RuLa2LiO6 (space group P42/n, tetragonal) by HSE -> theoretical VBM–CBM gap 2.53 eV
Tl2Pt3S4 (space group C2/m) by r²SCAN+rVV10 -> net spin moment 0.00 μ_B/atom
ordered Hf1.5Ti0.5Te (space group C2/m, monoclinic) by r²SCAN+rVV10 -> net spin moment 0.00 μ_B/atom
CoAc7N2 (space group P-3m1, trigonal) by r²SCAN -> density 8.29 g/cm³, decomposition energy (negative if stable) 46 meV per atom, atomisation energy per atom 4.38 eV atom⁻¹, D(EF) 0.46 per eV per atom
EuMg2N2 (space group P-3m1) by r²SCAN -> elastic shear modulus 77.7 GPa, E 188 GPa
CsMnVO4 (space group P1) by r²SCAN+U -> volume 21.0 Å³ per atom
Ca3C2O13S2 (space group P2, monoclinic) by HSE -> theoretical min. direct gap 7.11 eV
YFe2SiC (space group Cmcm) by r²SCAN -> net spin moment 0.00 μ_B/atom
AlScCO (space group R-3m, rhombohedral) by r²SCAN+rVV10 -> net spin moment 0.00 μ_B/atom
TaPb3S2 (space group P-6m2, hexagonal) by isotropic Eliashberg theory in PBEsol -> isotropic Eliashberg Tc 6.0 K
KCrI2F2 (space group P-62m) by r²SCAN+U -> E_f -1.98 eV atom⁻¹
Mg3Ca (space group Pm-3m, cubic), treated as non-magnetic by GGA-PBE -> elastic shear modulus 16 GPa, E 40 GPa